First-principles data

| formula | case | theory | remark | mean Nd ECoN | mean Nd bond distance [Å] | average Bader effective charge of Nd [e] | minimum distance between neodymium atoms [Å] | shortest Nd–V_O distance [Å] | mean per-bond change in bond vector at large distances from the dopants [Å] |
|---|---|---|---|---|---|---|---|---|---|
| free-standing TiO2 in the rutile structure (P42/mnm, (110) slab, thickness = 6 cation layers) | unpassivated slab, 2×1 in-plane supercell, 2 Nd in place of Ti and 1 missing O per 38 Å², dopants in the second cation plane | r2SCAN+rVV10 | not checked against measurements | 6.65 | 2.403 | 2.17 | 3.82 | 1.46 | 0.02 |